{"formula": "Ga-substituted polar orthorhombic ZrO₂ with Ga on 6.25% of cation sites and 1.56% of the O sites vacant to compensate it", "case": "(001) layer strained biaxially by +1%, random alloy modelled by a single Zr₃₀Ga₂O₆₃ SQS, no domain walls, long axis as 1 and polarization direction as 3, fluorite taken as the nonpolar reference", "xc": "r²SCAN", "remark": "not checked against measurements", "elastic constant C11 [GPa]": 257, "elastic constant C22 [GPa]": 361, "elastic constant C33 [GPa]": 371, "elastic constant C23 [GPa]": 122, "elastic constant C13 [GPa]": 82, "elastic constant C12 [GPa]": 89}
{"formula": "wurtzite-type AlN with yttrium substituted on 33.3% of the cation sites", "case": "(0001) film, -1% epitaxial strain, one Al₃₂Y₁₆N₄₈ SQS supercell, single-domain state", "xc": "r2SCAN+rVV10", "remark": "not checked against measurements", "elastic constant C11 [GPa]": 259, "elastic constant C12 [GPa]": 138, "elastic constant C13 [GPa]": 127, "elastic constant C33 [GPa]": 240, "elastic constant C44 [GPa]": 68}